amorphous HfO2 surface at a coverage of 6.7 F atoms per nm², C atom (bonded to O and Mo; one of 6 alike) of intact adsorbed Mo(CO)6, adsorption density 0.84 nm⁻² by PBEsol ΔSCF on r2SCAN+rVV10 geometries (remark: its lab check passed, but had no case like this; one small patch, and a learned potential made the glass; the surface is metastable, as it has a lower form) -> C 1s core ionization energy (relative to the vacuum level of the surface with no adsorbate, calibrated using one experimental peak) 293.32 eV